Calculated properties

Task: estimate the DFT-r2SCAN result for Nb4SnB2P (space group P-6m2, hexagonal).
Answer: mean Bader charge (Nb) 1.26 e, mean Bader charge (Sn) -0.63 e, mean Bader charge (B) -1.59 e and mean Bader charge (P) -1.23 e

Q: What does r2SCAN+rVV10 give for potassium niobium sulfide (K4Nb2S11) (space group Pca21, orthorhombic)?
A: The mean Bader charge (K) is 0.84 e, the mean Bader charge (Nb) is 1.97 e and the mean Bader charge (S) is -0.66 e.

Task: estimate the DFT-r2SCAN result for Rh6SiB3 (space group P21/m, monoclinic).
Answer: mean Bader charge (Rh) -0.23 e, mean Bader charge (Si) 0.97 e and mean Bader charge (B) 0.14 e

Q: What does DFT-r2SCAN give for the Sr-La-Pd-Ag compound SrLaPdAg (space group Amm2, orthorhombic)?
A: The mean Bader charge (Sr) is 1.29 e, the mean Bader charge (La) is 1.35 e, the mean Bader charge (Pd) is -1.46 e and the mean Bader charge (Ag) is -1.18 e.

Q: What does DFT-r2SCAN give for Sr2MgNbO6 (space group Fm-3m)?
A: The mean Bader charge (Sr) is 1.64 e, the mean Bader charge (Mg) is 1.76 e, the mean Bader charge (Nb) is 2.85 e and the mean Bader charge (O) is -1.32 e.

Task: estimate the DFT-r2SCAN result for the Sr-Ir-In compound Sr2IrIn6 (space group P-3m1, trigonal).
Answer: mean Bader charge (Sr) 1.32 e, mean Bader charge (Ir) -1.33 e and mean Bader charge (In) -0.22 e

Task: estimate the r2SCAN+rVV10 result for Ca(NH3)2Cl2 (space group Imma, orthorhombic).
Answer: mean Bader charge (Ca) 1.60 e, mean Bader charge (N) -1.21 e, mean Bader charge (H) 0.41 e and mean Bader charge (Cl) -0.81 e

Q: What does r2SCAN+rVV10 give for barium sulfide (BaS3) (space group P-421m, tetragonal)?
A: The mean Bader charge (Ba) is 1.48 e and the mean Bader charge (S) is -0.49 e.